Simulation summary

hexagonal La2O3 (P-3m1), F on O's site next to Si on La's site, charge 0, at a 4-fold site of O, C1 but nearly Cs symmetry | r2SCAN meta-GGA | mean distance from Si to 2 O neighbours (for the defect's Si) 1.727 Å | mean distance from F to 3 La neighbours (for the defect's F) 2.469 Å | net spin moment 0 μB